Computed values

Within PBEsol against the same mixture, rhombohedral NaYS₂ (#166) (compare: mixture) is found to have a ΔE vs. competing-phase mixture (PBEsol) of -117 meV per atom.